cubic Al (Fm3̄m, No. 225), adsorbed atomic C on the (111) surface, unreconstructed, with the B step (close-packed, with a triangular microfacet), on the vicinal (332) surface with terraces 13.1 Å wide, one C per 8.5 Å of step, with C in the terrace's middle, bonded to 3 Al of the terrace and 1 Al beneath the surface by DFT-PBEsol (remark: converged only to about 0.04 eV) => change in the work function from the clean surface's -0.04 eV
LaF₃(0001) facet, reaction La* + 3 F* + CF3COOH(g) → La vacancy + LaF2(CF3COO)(g) + HF(g) at a top La atom (originally bonded to 9 F), surface unit cell of 1.33 nm² by ωB97M-V//r2SCAN+rVV10 (remark: r2SCAN+rVV10 missed its lab check on which materials etch) => overall reaction energy per atom removed 6.19 eV
the reaction ScCp2Cl* → Sc(cyclo[CCHCHCHCH])CpCl* + H* on Al/Sc-terminated Al3Sc(111) precovered with 2.5 (Cp) per nm², 2.03 nm² cell by harmonic transition-state theory on RPBE//rev-vdW-DF2 (remark: an adsorbed state may be short-lived; the surface itself rearranges; may be too fast, as any rise to the separated fragments isn't counted) => log10 of the forward rate constant in s⁻¹ (200 °C) -9.5, log10 of the forward rate constant in s⁻¹ (300 °C) -5.8, log10 of the forward rate constant in s⁻¹ (400 °C) -3.2
Be segregated at the Σ5 (310)[001] symmetric tilt grain boundary in bcc Mo, solute on the Mo site 2.1 Å away from the interface plane, boundary area of 0.78 nm² per solute atom by DFT-r2SCAN (remark: this method missed its lab check) => segregation energy from a substitutional site in bulk Mo (negative if bound) -0.14 eV
aqueous oxidation of the Si-Si bond of SiF3-SiH2CH3 (a cluster model of carbon-doped silicon) by HO2⁻, 3 more waters included explicitly, 1 mol dm⁻³ etchant, oxidation proceeds stepwise by LC-ωPBE-D3(BJ)/SMD//B3LYP-D4 (remark: this method missed its lab check; no saddle was found, so a constrained structure stands in for it) => Gibbs energy of the first transition state relative to the separated reactants (Si-O forms, 25 °C) 22.5 kJ/mol
exchange reaction SiHCl(CH₂CH₃)₂(g) + Zn(C₂H₅)₂(g) → SiH(CH₂CH₃)₃(g) + Zn(C₂H₅)Cl(g) by PBE0-D3(BJ)//ωB97X-D3(BJ) (remark: not checked against measurements) => reaction enthalpy at 298 K -60.0 kJ/mol
rocksalt MgO with 8 Mg replaced by Be in a supercell of 16 formula units, lowest-energy configuration found, zero stress by DFT-PBEsol (remark: not checked against measurements; the rock-salt cell is probably only metastable; the rock-salt cell is far from its ideal form) => energy relative to 0.5 rock-salt MgO + 0.5 wurtzite BeO 282.0 meV per formula unit
diffusion of the Si vacancy along the coincidence interface of C54 TiSi2(001) with N-terminated TiN(111), 4.2° twist, 7:19 matching of 2D unit cells, -3.1% and -3.6% strain on the TiN side, axes a, b, c in order of increasing length by DFT-r2SCAN (remark: this method missed its lab check; an idealized interface) => migration barrier (along [110]) 1.03 eV, migration barrier (in the plane, perpendicular to [110]) 1.03 eV, migration barrier in the easiest direction minus the bulk's 0.64 eV, migration barrier in the easiest direction minus the bulk's, plus the segregation energy -2.36 eV
the aqueous cleavage of the Si-O bond of Si(CH3)(OH)2-OSi(OH)3 (a cluster model of a low-k organosilicate) by HO2⁻ (keeping its O-O bond), 3 further explicit waters, etchant at 1 mol/L, associative path by ωB97M-V/C-PCM//B3LYP-D4 (remark: this method missed its lab check) => Gibbs energy barrier at 25 °C (largest rise from the reactants or any minimum reached first) 73.1 kJ/mol, log10 of the Eyring rate per bond in s⁻¹ (25 °C, 1 mol/L of etchant) 0.0
wurtzite AlN with Ca on 16.7% of the cation sites and Sn on 16.7% of the cation sites, stress-free, one quasi-random Al32Ca8Sn8N48 cell, uniform polarization reversal through the layered hexagonal structure by r2SCAN+rVV10 => mean travel of the anions relative to the cations 1.213 Å, effective charge of an anion over its travel -3.00 e
bare zinc-blende ZnS(110), etch step CH3Cl(g) → CH3 (on 1 S) + Cl (on 1 Zn) (CH3Cl breaking its C-Cl bond), 1.22 nm² cell by ωB97M-V//r2SCAN+rVV10 (remark: not checked against measurements) => adsorption energy before reaction (negative if bound) -0.58 eV, reaction energy (from the separated reactants to the product) -0.56 eV
quartz (SiO₂) (P3₂21, No. 154), Al-for-Si substitution neighboring a Zr-for-Si substitution (Al(Si)–Zr(Si)), charge 0, spin 1/2, about C1 symmetry, nucleus: Si with 4 O at 1.60 to 1.62 Å, 3.46 Å from the atom with the most spin by DD-PBE0 on HSE06 geometries (remark: HSE06, which gave the structure, may spread the hole too far; the isotropic part lacks core polarization) => isotropic ²⁹Si hyperfine coupling a 7.84 MHz, axial ²⁹Si hyperfine coupling b (A∥ = a + 2b) -0.58 MHz
a-InZnO (In:Zn = 1:3), O atom (bonded to 2 In and 2 Zn; 3.89 Å from the defect) at an O vacancy holding two H (charge +2; as one H on metal and a hydroxyl; the missing O was bonded to 4 Zn; nearest metals Zn at 1.9 Å, Zn at 1.9 Å, Zn at 2.1 Å, Zn at 3.2 Å and Zn at 3.4 Å) by DFT-r2SCAN (remark: such values missed their lab check; a learned potential made the glass) => quadrupole coupling C_Q of ¹⁷O 4.22 MHz, field-gradient asymmetry η 0.23
amorphous In-Zn oxide (In:Zn = 1:5), H atom (neighbours Zn at 1.61 Å (which has 3 O), Zn at 1.66 Å (3 O); nearest O at 2.27 and 2.67 Å) at interstitial H (charge -1; as H on metal; nearest metals Zn at 1.6 Å, Zn at 1.7 Å, Zn at 2.4 Å, Zn at 2.5 Å and In at 3.1 Å) by LAK on r2SCAN geometries (remark: such values missed their lab check, which had only other elements; a learned potential made the glass; usually not the lowest form at this charge) => quadrupole coupling C_Q of ²H 0.074 MHz, field-gradient asymmetry η 0.50
the gas-phase abstraction Pt(CH3)2(CO)2 + OH → Pt(CH2)(CH3)(CO)2 + H2O by ωB97X-D3(BJ) => C-H distance (reacting bond in the first reactant) 1.10 Å, C-H Mayer bond order (reacting bond in the first reactant) 0.95, Hirshfeld charge on the Pt in the first reactant 0.27 e, Hirshfeld charge on the C at the reaction site in the first reactant -0.26 e
free-standing Al₂O₃(2̄01) (θ parent phase, C2/m, thickness of 6 cation layers), 2×1 slab supercell, top and bottom each binding 2 HF per 41 Å² cell, (hkl) in the 11.8 × 2.9 × 5.6 Å setting by r2SCAN+rVV10 (remark: not checked against measurements) => spacing between cation layers 1 and 2 (counted from the surface, mean of both faces) 1.837 Å, spacing between cation layers 2 and 3 (counted from the surface, mean of both faces) 2.767 Å, spacing between cation layers 3 and 4 (counted from the surface, mean of both faces) 1.763 Å
gaseous iPr, name: isopropyl radical by binary-encounter-Bethe (BEB) theory on G0W0 levels//ωB97X-D3(BJ) (remark: this method missed its lab check) => peak total electron-impact ionization cross section 9.06 Å²
reaction Ni(iPr-amd)2* → Ni(CH₃CH(CH₃)NC(CH₃)NC(CH₃)CH₃)(iPr-amd)* + H* on Al/Ni-terminated NiAl(110) precovered with 4.9 C₂H₅ per nm², 1.64 nm² cell, iPr-amd: N,N'-diisopropylacetamidinate by rev-vdW-DF2 (remark: this method missed its lab check on clean surfaces' barriers; the barrier may be too high, as the path starts above the reactants' lowest state; the clean surface was searched harder than the layer; it binds differently on the clean surface) => energy of the transition state less that on the clean surface, both relative to the gas 1.63 eV
tetragonal SrTiO₃ (I4/mcm, No. 140), Hg-for-Ti substitution (Hg(Ti)), spin-polarized, total moment 1 μB at charge state -1 and 0 μB at charge state -2 by HSE06 + one-dimensional multiphonon theory (remark: one charge is never the lowest (negative U); the carrier changes its orbital on the way; depends on the cell's size; may include a distortion of the host itself; from an extrapolated curve; other routes probably dominate; such values missed their lab check badly, and real capture can be far faster) => direct multiphonon capture cross-section at 300 K (hole capture at charge -2) 5.6e-15 cm², direct multiphonon capture cross-section at 150 K (hole capture at charge -2) 1.1e-14 cm², direct multiphonon capture cross-section at 450 K (hole capture at charge -2) 3.7e-15 cm², direct multiphonon capture coefficient at 300 K (hole capture at charge -2) 3.7e-08 cm³/s, activation energy of the capture cross-section near 300 K (hole capture at charge -2) -0.03 eV
C_i near the SiO₂/4H-SiC(11̄00) interface, 4H-SiC side of interface 2, 6.2 Å deep, C_1Si_2 in the +2 state, Si_4 in the -2 state by HISS (remark: one site in one model; its depth differs with its charge; the same calculation in HSE06 missed its lab check) => transition level above valence band of 4H-SiC (0/-1) 2.82 eV
hexagonal La2O3 (P-3m1), Bi on La's site, net spin 0 μB at charge +2 and 1 μB at charge +1 by DD-r2SCAN + one-dimensional multiphonon theory with HSE06 coupling (remark: one charge is never the lowest (negative U); one vibration describes it poorly; the host also self-traps holes; such values missed their lab check badly, and real capture can be far faster) => direct multiphonon capture cross-section at 300 K (hole capture at charge +1) 3.7e-17 cm²
amorphous In-Zn oxide (In:Zn = 5:1), In atom (with a share of the trapped electrons; neighbours O at 2.06, 2.15, 2.18 and 2.27 Å; nearest metal In at 2.82 Å; 2.25 Å from the defect) at an O vacancy holding one H (charge -1; as H on metal; the missing O was bonded to 3 In; nearest metals In at 1.7 Å, In at 2.0 Å, In at 2.3 Å, In at 2.9 Å and Zn at 3.4 Å) by LAK on r2SCAN geometries (remark: such values missed their lab check, which had only other elements; a learned potential made the glass; the structure isn't a minimum in HSE06; it may ionize in a larger cell; metals trap two of the electrons, and in HSE06 such forms are almost never as stable as charge +1) => quadrupole coupling C_Q of ¹¹⁵In -280 MHz, field-gradient asymmetry η 0.66
bilayer of BiTeI (Te-Bi-I from the bottom) in AbC BaC stacking, site letters run upward through the stack, cations lowercase and anions uppercase by HSE06-D3(BJ) on r2SCAN+rVV10 geometries (remark: not checked against measurements) => electrostatic potential step (vacuum above minus below) -926.2 mV
TiAl (P4/mmm), free-standing 1.28 nm diameter [100] nanowire, indices of the four-atom cell, 32 atoms per repeat, as Al16Ti16 by PBEsol on rescaled r2SCAN geometries (remark: not checked against measurements) => excess energy over the bulk crystal (0 K) 0.708 eV/atom, excess energy per nominal surface area (0 K) 2.29 J/m²